{"formula": "cyclo[C(CH2CH3)(SiCl3)CHCHCHCH]* → cyclo[C(CH2CH3)(SiCl2)CHCHCHCH]* + Cl* on Si-terminated IrSi(011) (b < a < c)", "xc": "optB88-vdW//rev-vdW-DF2", "remark": "not checked against measurements", "ΔE_r (each adsorbed species calculated separately) [eV]": -1.61}
{"formula": "orthorhombic molybdenum boron carbide (Mo2BC)", "sg": "Cmcm", "case": "after r2SCAN structural relaxation, unit cell with c < a < b", "xc": "LAK + Boltzmann transport with a constant relaxation time", "remark": "the same calculation in r2SCAN missed its lab check on Hall coefficients for a constant mean free path; the lattice has imaginary phonons at 295 K in one or more functionals; so anisotropic that a polycrystal's value can lie far from the mean", "ordinary low-field Hall coefficient R_H for B ∥ a at 295 K (negative for electrons) [×10⁻¹⁰ m³/C]": -1.84, "ordinary R_H at 295 K (H ∥ b, low-field limit, negative if electron-like) [×10⁻¹⁰ m³/C]": -1.38, "normal Hall coefficient at 295 K in a weak magnetic field parallel to c (negative for n-type conduction) [×10⁻¹⁰ m³/C]": -2.54, "direction-averaged ordinary low-field Hall coefficient R_H at 295 K (negative for electrons) [×10⁻¹⁰ m³/C]": -1.92}
{"formula": "ZnInGaO4", "sg": "R3m", "case": "P on Ga's site, ordered model, charge +2, no free-carrier scattering, 1e20 defects/cm³", "xc": "r²SCAN + T-matrix and Boltzmann transport", "remark": "this method missed its lab check on dopants that give free carriers; the real, disordered material conducts heat much less well", "average mass-only phonon-defect scattering rate at 0.5 THz [ns⁻¹]": 0.0017, "average mass-only phonon-defect scattering rate at 1 THz [ns⁻¹]": 0.026, "average mass-only phonon-defect scattering rate at 1.5 THz [ns⁻¹]": 0.13, "average mass-only phonon-defect scattering rate at 2 THz [ns⁻¹]": 0.38, "average mass-only phonon-defect scattering rate at 3 THz [ns⁻¹]": 0.69, "average mass-only phonon-defect scattering rate at 4 THz [ns⁻¹]": 2.5}
{"formula": "polar orthorhombic (Pca21) Hf0.5Zr0.5O2 with Ge on 6.25% of the cation sites and uncompensated vacancies on 3.12% of the O sites", "case": "stress-free, one quasi-random Hf15Zr15Ge2O62 cell", "xc": "r²SCAN", "remark": "not checked against measurements", "a [Å]": 5.286, "lattice constant b [Å]": 5.040, "unit-cell edge c [Å]": 5.106}
{"formula": "the gas-phase reaction PbEt4 → PbHEt3 + C2H4", "xc": "transition-state theory on CCSD(T)//ωB97M-V", "remark": "not checked against measurements", "log10[k∞(200 °C)/s⁻¹]": -18.2, "log10[k∞(300 °C)/s⁻¹]": -12.8, "log10[k∞(400 °C)/s⁻¹]": -9.0}
{"formula": "*NH3 → *NH2 + *H over Cu(111)", "xc": "r²SCAN+rVV10//rev-vdW-DF2", "remark": "the same calculation in rev-vdW-DF2 missed its lab check", "activation energy from the adsorbed reactant [eV]": 1.64, "transition-state energy relative to the gas-phase reactant [eV]": 0.82}
{"formula": "the reaction Ni(dmap)* + O* → Ni(CH3N(CH3)CH2C(CH3)O)* + OH* on Ni(111)", "case": "dmap: 1-dimethylamino-2-propoxide", "xc": "RPBE//rev-vdW-DF2", "remark": "this method puts whole depositions too far uphill", "ΔE_r (each adsorbed species calculated separately) [eV]": 0.23}
{"formula": "hexagonal WAl5 intermetallic", "sg": "P6_322", "case": "(10-12) facet, outer planes as cut: AlW/Al2/Al2/Al2 at depths of 0.0/0.5/1.0/1.5 Å", "xc": "r²SCAN+rVV10//rev-vdW-DF2", "remark": "not checked against measurements", "workfunction [eV]": 4.07}
{"formula": "BF_ads on iridium (111)", "xc": "rev-vdW-DF2", "remark": "this method missed its lab check", "ΔE_f (vs. BH3(g), HF(g), H2(g)) [eV]": -3.37}
{"formula": "2H-MoS2:P (P63/mmc, [P] = 3.7×10²⁰ cm⁻³, 1% of S sites)", "case": "periodically doped bulk layered solid, neutral dopants, cell held at the pristine r2SCAN+rVV10 size and shape, no spin-orbit interaction", "xc": "TASK on r²SCAN+rVV10 geometries", "remark": "not checked against measurements", "rigid-band E_V − E_F of the undoped host at the same hole density [eV]": 0.252, "density of states at the Fermi energy for a rigid-band model of the pristine host with equal hole density [per eV per cm³]": 2.2e+21}
{"formula": "scission of surface-bound WO(CH3)F3 into surface-bound WOF3 and CH3 on W(110)", "xc": "rev-vdW-DF2", "remark": "this method puts whole depositions too far uphill", "ΔE_r (each adsorbed species calculated separately) [eV]": -1.06}
{"formula": "orthorhombic CaNiGa2 intermetallic", "sg": "Cmcm", "case": "r²SCAN meta-GGA geometry, axes labelled b, c, a from longest to shortest", "xc": "PBEsol + Boltzmann transport with a constant mean free path", "remark": "not checked against measurements", "transverse orbital magnetoresistance ratio averaged over three axes for field times mean free path of 100 T nm [%]": 2.0, "transverse orbital magnetoresistance ratio averaged over three axes for field times mean free path of 1000 T nm [%]": 43, "longitudinal orbital MR (three-axis average, field × mean free path = 100 T nm) [%]": 0.52, "longitudinal orbital MR (three-axis average, field × mean free path = 1000 T nm) [%]": 12}
{"formula": "Mo_3 on clean RuO2(110)", "case": "most stable cluster geometry obtained, surface reaction not included", "xc": "r²SCAN+rVV10", "remark": "this method missed its lab check; rests on an intact structure that is metastable against reacting with the surface; the slab's magnetism may be an artefact", "energy gain per atom on clustering of isolated adatoms (positive if clustering is favorable) [eV]": 0.92, "E/atom above the bulk metal [eV]": 0.78, "E_b/n relative to isolated gas-phase atoms (positive = bound) [eV]": 5.21}
{"formula": "zinc-blende GaSb", "sg": "F-43m", "case": "N on Sb's site", "xc": "r²SCAN+rVV10", "number of unpaired spins in charge state -1": 1, "number of unpaired spins in charge state -2": 0.0, "N local moment for q = -1 (PAW sphere) [μB]": 0.10}
{"formula": "Mo(CH2CHCH2)Cp(CO) adsorbed on Mo(321)", "xc": "r²SCAN+rVV10//rev-vdW-DF2", "remark": "the same calculation in rev-vdW-DF2 missed its lab check", "formation energy relative to Mo(s), CH4(g), H2O(g) and H2(g) [eV]": 6.20}
{"formula": "vacancy-compensated Zn-doped Pca2₁ HfO2, Zn on 9.38% of cation sites and vacancies on 4.69% of O sites", "case": "unstressed, one Hf29Zn3O61 special quasi-random structure, single-domain, long axis labelled 1, positive 3 along the polarization relative to the fluorite parent phase", "xc": "GGA-PBEsol", "remark": "not checked against measurements", "elastic modulus C11 [GPa]": 330, "elastic modulus C22 [GPa]": 353, "elastic modulus C33 [GPa]": 354, "elastic modulus C23 [GPa]": 123, "elastic modulus C13 [GPa]": 110, "elastic modulus C12 [GPa]": 135}
{"formula": "vacancy-compensated Ba-doped Pca2₁ Hf0.5Zr0.5O2, Ba on 6.25% of cation sites and vacancies on 3.12% of O sites", "case": "stress-free, one Hf15Zr15Ba2O62 SQS, homogeneous ferroelectric reversal, oxygen shifting across the cation planes via the Pbcm phase", "xc": "HSE06 on r²SCAN+rVV10 geometries", "remark": "not checked against measurements", "polarisation switching barrier [meV per formula unit]": 147.3}
{"formula": "amorphous 3:2:1 indium-gallium-zinc oxide", "case": "O atom (neighbours Ga at 1.81 Å (which has 4 O), In at 2.14 Å (6 O), In at 2.16 Å (4 O); 2.74 Å from the defect) at an O vacancy holding two H (charge 0; as two H on metals; the missing O was bonded to 2 In, 1 Ga and 1 Zn; nearest metals Zn at 1.9 Å, Ga at 2.1 Å, In at 2.5 Å, In at 3.1 Å and In at 3.6 Å)", "xc": "LAK ΔSCF on r²SCAN geometries", "remark": "not checked against measurements; a learned potential made the glass", "ΔE_B(O 1s) with respect to the pristine-film O average [eV]": -0.49}
{"formula": "bare AlN(10-10)", "case": "band of the symmetric C-H stretch of CH3 bonded to Al and Si (one mode per cell) at the reacting site after the step SiMe3(NMe2) → SiMe3* + NMe2*, cell covering 0.9 square nanometres", "xc": "GGA-PBEsol", "remark": "not checked against measurements; the product may have lower forms; rough, from few k-points", "integrated IR absorption intensity per cell, summed over both in-plane polarisations [km/mol]": 8.7}
{"formula": "Ru thermal ALD on Ru(0001) with RuCl4 as the precursor and CH3CH(CH3)OH as the co-reactant", "case": "doses: 10 Pa for 2 s then 100 Pa for 10 s, with 5 s purges", "xc": "a mean-field microkinetic model on RPBE//rev-vdW-DF2 (worse than guessing on published processes)", "remark": "this model missed its lab check; no growth of Ru; that may be false, as this functional puts deposition too far uphill", "net Ru GPC at 100 °C [atoms/nm²]": 0.00, "net Ru GPC at 200 °C [atoms/nm²]": 0.00, "net Ru GPC at 300 °C [atoms/nm²]": 0.00, "net Ru GPC at 400 °C [atoms/nm²]": 0.067}
{"formula": "reaction SiH2(NCO)(g) → SiH(NCO)(g) + H(g)", "xc": "ωB97M-V//ωB97X-D3(BJ)", "remark": "not checked against measurements", "bond dissociation energy (BDE) at 0 K [eV]": 2.40}
{"formula": "a-SiO2 (4.1 OH/nm²)", "case": "C atom (in a molecule with no bond to the surface; bonded to 3 H and C; one of 3 alike) of intact adsorbed NEt3, adsorbate coverage of 0.69 per nm²", "xc": "r²SCAN+rVV10", "remark": "one small patch, and a learned potential made the glass; the surface is metastable, as it has a lower form; at best metastable, as a reacted form is lower", "d(C–H) [Å]": 1.09, "d(C–C) [Å]": 1.52, "vertical distance above the highest heavy atom of the adsorbate-free surface [Å]": 1.6}
{"formula": "missing oxygen atom in amorphous Ga-Zn oxide with an Ga-to-Zn atomic ratio of 1:2", "case": "model 6 (156 atoms/cell)", "xc": "DD-PBE0 + transition-state theory with r²SCAN prefactors", "remark": "a learned potential made the glass; not checked against measurements", "base-10 logarithm of the defect diffusivity in cm²/s at 100 °C, Fermi energy at the conduction band edge, with trapping at charge 0": -40.8, "base-10 logarithm of the defect diffusivity in cm²/s at 200 °C, Fermi energy at the conduction band edge, with trapping at charge 0": -32.3, "base-10 logarithm of the defect diffusivity in cm²/s at 300 °C, Fermi energy at the conduction band edge, with trapping at charge 0": -26.9, "base-10 logarithm of the defect diffusivity in cm²/s at 400 °C, Fermi energy at the conduction band edge, with trapping at charge 0": -23.1}
{"formula": "Cu at the Σ5 [001] symmetric tilt grain boundary with (210) boundary plane in fcc Rh", "case": "substitutional solute on the Rh site, 6.19 atoms nm⁻²", "xc": "LAK + Landauer transport", "remark": "the same calculation in r2SCAN missed its lab check on pure metals' clean boundaries; may not be converged", "solute contribution to the specific grain boundary resistance [fΩ m²]": 0.246, "areal resistance [fΩ m²]": 0.548, "electron reflection coefficient R (mean) [%]": 56.5, "areal Landauer conductance [×10¹⁵ S/m²]": 1.032}